Computed values

## Nb<sub>2</sub>VCN<sub>2</sub> (P-3m1)
MACE-MPA-0 (machine-learned potential) results
volume: 10.3 Å³/atom

## Y3PdNiCuSi3 (P-6), +2.4% biaxial strain in the (0001) plane
HISS results
volume: 18.1 Å³/atom